Computed values

Fe2CoNi3 (space group Cmmm) | phonons alone in PBEsol, with the spins held in order, at 300 K | phonon-limited resistivity at 300 K 2.13 μΩ cm | phonon-limited mean free path of electrons at 300 K 68.1 nm
Ir3In3Ge4 (space group Im-3m), spin-orbit: if heavy | the Boltzmann equation for a metal (on r²SCAN's electron-phonon coupling, with PBEsol's spin-orbit correction) | phonon-limited resistivity at 300 K 52.42 μΩ cm | phonon-limited resistivity at 300 K along the best direction in r2SCAN, with any correction for spin-orbit coupling 52.42 μΩ cm | ratio of the highest to the lowest resistivity by direction in r2SCAN, with any correction for spin-orbit coupling 1.00 | mean free path of electrons at 300 K in r2SCAN, with any correction for spin-orbit coupling 5.3 nm | Drude lifetime of the electrons at 300 K in r2SCAN, with any correction for spin-orbit coupling 10.8 fs | resistivity at 300 K of a square wire 8 nm wide in r2SCAN, with any correction for spin-orbit coupling 81.3 μΩ cm
211 MAX phase AlNb2C, spin-orbit: if heavy | phonons alone in r²SCAN, at 300 K | phonon-limited resistivity at 300 K 16.16 μΩ cm | mean free path of electrons at 300 K in r2SCAN, with any correction for spin-orbit coupling 8.8 nm; vs lab value: resistivity = 39 μΩ cm (211 MAX phase, 300 K)
Be5Pd (space group F-43m, cubic), spin-orbit: if heavy | phonons alone in r²SCAN, at 300 K | phonon-limited resistivity at 300 K 23.68 μΩ cm | mean free path of electrons at 300 K in r2SCAN, with any correction for spin-orbit coupling 13.0 nm
Sc3AsSe2 (space group R-3m, rhombohedral), spin-orbit: if heavy | phonons alone in r²SCAN, at 300 K | phonon-limited resistivity at 300 K 26.81 μΩ cm | mean free path of electrons at 300 K in r2SCAN, with any correction for spin-orbit coupling 7.3 nm
TcMoV2 (space group Fm-3m, cubic), spin-orbit: if heavy | phonons alone in r²SCAN, at 300 K | phonon-limited resistivity at 300 K 5.72 μΩ cm | mean free path of electrons at 300 K in r2SCAN, with any correction for spin-orbit coupling 13.2 nm
ZrSc3N4 (space group Pm-3m, cubic), spin-orbit: if heavy | phonons alone in r²SCAN, at 300 K | phonon-limited resistivity at 300 K 11.74 μΩ cm | mean free path of electrons at 300 K in r2SCAN, with any correction for spin-orbit coupling 16.4 nm
ordered Hf0.5Zr0.5N (space group P63/mmc, hexagonal), spin-orbit: if heavy | the Boltzmann equation for a metal (on r²SCAN's electron-phonon coupling, with PBEsol's spin-orbit correction) | phonon-limited resistivity at 300 K 39.04 μΩ cm | phonon-limited resistivity at 300 K along the best direction in r2SCAN, with any correction for spin-orbit coupling 22.89 μΩ cm | ratio of the highest to the lowest resistivity by direction in r2SCAN, with any correction for spin-orbit coupling 2.63 | mean free path of electrons at 300 K in r2SCAN, with any correction for spin-orbit coupling 23.1 nm | Drude lifetime of the electrons at 300 K in r2SCAN, with any correction for spin-orbit coupling 44.6 fs | resistivity at 300 K of a square wire 8 nm wide in r2SCAN, with any correction for spin-orbit coupling 56.1 μΩ cm
Zr3BiTe2 (space group P-62m, hexagonal), spin-orbit: if heavy | the Boltzmann equation for a metal (on r²SCAN's electron-phonon coupling, with PBEsol's spin-orbit correction) | phonon-limited resistivity at 300 K 64.52 μΩ cm | phonon-limited resistivity at 300 K along the best direction in r2SCAN, with any correction for spin-orbit coupling 52.40 μΩ cm | ratio of the highest to the lowest resistivity by direction in r2SCAN, with any correction for spin-orbit coupling 2.29 | mean free path of electrons at 300 K in r2SCAN, with any correction for spin-orbit coupling 4.3 nm | Drude lifetime of the electrons at 300 K in r2SCAN, with any correction for spin-orbit coupling 10.7 fs | resistivity at 300 K of a square wire 8 nm wide in r2SCAN, with any correction for spin-orbit coupling 74.0 μΩ cm
Pd2ZnAl (space group Fm-3m), spin-orbit: if heavy | phonons alone in r²SCAN, at 300 K | phonon-limited resistivity at 300 K 7.20 μΩ cm | mean free path of electrons at 300 K in r2SCAN, with any correction for spin-orbit coupling 13.4 nm
Zr2CN (space group I41/amd, tetragonal), spin-orbit: if heavy | phonons alone in r²SCAN, at 300 K | phonon-limited resistivity at 300 K 13.68 μΩ cm | mean free path of electrons at 300 K in r2SCAN, with any correction for spin-orbit coupling 9.4 nm
SnNi2Mg (space group Fm-3m, cubic), spin-orbit: if heavy | the Boltzmann equation for a metal (on r²SCAN's electron-phonon coupling, with PBEsol's spin-orbit correction) | phonon-limited resistivity at 300 K 8.72 μΩ cm | phonon-limited resistivity at 300 K along the best direction in r2SCAN, with any correction for spin-orbit coupling 8.72 μΩ cm | ratio of the highest to the lowest resistivity by direction in r2SCAN, with any correction for spin-orbit coupling 1.00 | mean free path of electrons at 300 K in r2SCAN, with any correction for spin-orbit coupling 12.9 nm | Drude lifetime of the electrons at 300 K in r2SCAN, with any correction for spin-orbit coupling 13.3 fs | resistivity at 300 K of a square wire 8 nm wide in r2SCAN, with any correction for spin-orbit coupling 21.5 μΩ cm
niobium gallium carbide MAX phase (space group P63/mmc, hexagonal), spin-orbit: if heavy | phonons alone in r²SCAN, at 300 K | phonon-limited resistivity at 300 K 23.87 μΩ cm | mean free path of electrons at 300 K in r2SCAN, with any correction for spin-orbit coupling 6.0 nm
Ta3B4 (space group Immm, orthorhombic), spin-orbit: if heavy | the Boltzmann equation for a metal (on r²SCAN's electron-phonon coupling, with PBEsol's spin-orbit correction) | phonon-limited resistivity at 300 K 11.33 μΩ cm | phonon-limited resistivity at 300 K along the best direction in r2SCAN, with any correction for spin-orbit coupling 9.50 μΩ cm | ratio of the highest to the lowest resistivity by direction in r2SCAN, with any correction for spin-orbit coupling 1.37 | mean free path of electrons at 300 K in r2SCAN, with any correction for spin-orbit coupling 10.7 nm | Drude lifetime of the electrons at 300 K in r2SCAN, with any correction for spin-orbit coupling 13.0 fs | resistivity at 300 K of a square wire 8 nm wide in r2SCAN, with any correction for spin-orbit coupling 20.6 μΩ cm
AlGa2Sc (space group P4/mmm, tetragonal), spin-orbit: if heavy | phonons alone in r²SCAN, at 300 K | phonon-limited resistivity at 300 K 10.54 μΩ cm | mean free path of electrons at 300 K in r2SCAN, with any correction for spin-orbit coupling 11.7 nm
Au2Pd7Sc3 (space group P4/mmm, tetragonal), spin-orbit: if heavy | the Boltzmann equation for a metal (on r²SCAN's electron-phonon coupling, with PBEsol's spin-orbit correction) | phonon-limited resistivity at 300 K 6.40 μΩ cm | phonon-limited resistivity at 300 K along the best direction in r2SCAN, with any correction for spin-orbit coupling 6.33 μΩ cm | ratio of the highest to the lowest resistivity by direction in r2SCAN, with any correction for spin-orbit coupling 1.02 | mean free path of electrons at 300 K in r2SCAN, with any correction for spin-orbit coupling 49.3 nm | Drude lifetime of the electrons at 300 K in r2SCAN, with any correction for spin-orbit coupling 61.3 fs | resistivity at 300 K of a square wire 8 nm wide in r2SCAN, with any correction for spin-orbit coupling 21.0 μΩ cm